Calculated properties

Compound & Case & Method & Remark & Result \\
\hline
gaseous WH4 & name: tungsten tetrahydride & ωB97X-D3(BJ) & - & W-H distance (center to ligand) 1.707 Å; H-W-H angle 109 degrees \\
gaseous WH2Cl & name: chlorodihydridotungsten & ωB97X-D3(BJ) & - & W-H distance (center to ligand) 1.714 Å; W-Cl distance 2.254 Å; Cl-W-H angle 117 degrees; H-W-H angle 111 degrees \\
gas-phase ligand-exchange reaction WCl6 + SiH2Cl2 → WHCl5 + SiHCl3 & - & ωB97X-D3(BJ) & - & W-H distance (new bond in the first product) 1.65 Å; W-H Mayer bond order (new bond in the first product) 0.87; Hirshfeld charge on the W in the first product 0.53 e; Si-Cl distance (new bond in the second product) 2.03 Å; Si-Cl Mayer bond order (new bond in the second product) 1.22; Hirshfeld charge on the Si in the second product 0.35 e \\
reactant complex of the gas-phase ligand exchange WH2Cp2 + Zn(C2H5)2 → WH(C2H5)Cp2 + ZnH(C2H5) & spin-zero state & ωB97X-D3(BJ) & - & W-H distance (bond that the reaction breaks) 1.72 Å; W-H Mayer bond order (bond that the reaction breaks) 0.76; Zn-C distance (bond that the reaction breaks) 2.01 Å; Zn-C Mayer bond order (bond that the reaction breaks) 0.94; W-C distance (bond that the reaction forms) 4.15 Å; W-C Mayer bond order (bond that the reaction forms) 0.00 \\
gas-phase ligand-exchange reaction WO2Cl2 + AlH3 → WH(O)2Cl + AlH2Cl & - & ωB97X-D3(BJ) & - & W-H distance (new bond in the first product) 1.72 Å; W-H Mayer bond order (new bond in the first product) 0.97; Hirshfeld charge on the W in the first product 0.77 e; Al-Cl distance (new bond in the second product) 2.10 Å; Al-Cl Mayer bond order (new bond in the second product) 1.18; Hirshfeld charge on the Al in the second product 0.52 e \\
gas-phase insertion WH2Cp2 + SiCl2 → WH(SiHCl2)Cp2 & - & ωB97X-D3(BJ) & - & W-H distance (reacting bond in the first reactant) 1.70 Å; W-H Mayer bond order (reacting bond in the first reactant) 0.90; Hirshfeld charge on the W in the first reactant 0.17 e \\
gaseous WH2F2⁻ & quartet, anion of: difluorodihydridotungsten & ωB97X-D3(BJ) & a ground state's spin is unsure & W-H distance (center to ligand) 1.755 Å; W-F distance (center to ligand) 1.978 Å; F-W-F angle 123 degrees; smallest F-W-H angle 88 degrees; largest F-W-H angle 135 degrees; H-W-H angle 91 degrees \\
reactant complex of the gas-phase abstraction WH2Cp2 + OH → WHCp2 + H2O & spin doublet & ωB97X-D3(BJ) & - & W-H distance (bond that the reaction breaks) 1.69 Å; W-H Mayer bond order (bond that the reaction breaks) 0.91; O-H distance (bond that the reaction forms) 2.56 Å; O-H Mayer bond order (bond that the reaction forms) 0.00 \\
gas-phase ligand-exchange reaction WF6 + Si2H6 → WHF5 + SiH3SiH2F & - & ωB97X-D3(BJ) & - & W-H distance (new bond in the first product) 1.71 Å; W-H Mayer bond order (new bond in the first product) 0.95; Hirshfeld charge on the W in the first product 0.91 e; Si-F distance (new bond in the second product) 1.61 Å; Si-F Mayer bond order (new bond in the second product) 1.06; Hirshfeld charge on the Si at the reaction site in the second product 0.33 e \\
gas-phase protolysis WH2Cp2 + CH3OH → WH(CH3O)Cp2 + H2 & - & ωB97X-D3(BJ) & - & W-H distance (reacting bond in the first reactant) 1.70 Å; W-H Mayer bond order (reacting bond in the first reactant) 0.90; Hirshfeld charge on the W in the first reactant 0.17 e; H-O distance (reacting bond in the second reactant) 0.96 Å; H-O Mayer bond order (reacting bond in the second reactant) 0.98 \\
gaseous WHF5 & name: pentafluorohydridotungsten & ωB97X-D3(BJ) & - & W-H distance 1.681 Å; W-F distance (center to ligand) 1.845 Å; smallest F-W-F angle 80 degrees; largest F-W-F angle 142 degrees; smallest F-W-H angle 73 degrees; largest F-W-H angle 130 degrees \\
the reactant complex of the gas-phase protolysis WH2Cp2 + HI → WHCp2I + H2 & singlet & ωB97X-D3(BJ) & - & W-H distance (bond that the reaction breaks) 1.71 Å; W-H Mayer bond order (bond that the reaction breaks) 0.83; H-I distance (bond that the reaction breaks) 1.66 Å; H-I Mayer bond order (bond that the reaction breaks) 0.81; W-I distance (bond that the reaction forms) 4.23 Å; W-I Mayer bond order (bond that the reaction forms) 0.07 \\
gaseous WHCl4 & - & PBE0-D3(BJ) & - & W-H distance (centre to ligand) 1.673 Å; shortest W-Cl distance (centre to ligand) 2.211 Å; longest W-Cl distance (centre to ligand) 2.272 Å; intrinsic atomic orbital charge on the central W 1.14 e; Bader charge on the central W 2.13 e \\
gaseous WH2F2 & name: difluorodihydridotungsten & ωB97X-D3(BJ) & a ground state's spin is unsure & W-H distance (center to ligand) 1.695 Å; W-F distance (center to ligand) 1.865 Å; F-W-F angle 120 degrees; F-W-H angle 110 degrees; H-W-H angle 92 degrees \\
gaseous WH & name: tungsten monohydride & ωB97X-D3(BJ) & - & W-H distance 1.721 Å \\
gaseous WHCl3 & - & PBE0-D3(BJ) & - & W-H distance (centre to ligand) 1.664 Å; W-Cl distance (centre to ligand) 2.232 Å; intrinsic atomic orbital charge on the central W 0.99 e; Bader charge on the central W 1.83 e \\
product complex of the gas-phase abstraction WH2Cp2 + OH → WHCp2 + H2O & spin doublet & ωB97X-D3(BJ) & - & W-H distance (bond that the reaction breaks) 2.73 Å; W-H Mayer bond order (bond that the reaction breaks) 0.00; O-H distance (bond that the reaction forms) 0.98 Å; O-H Mayer bond order (bond that the reaction forms) 1.01 \\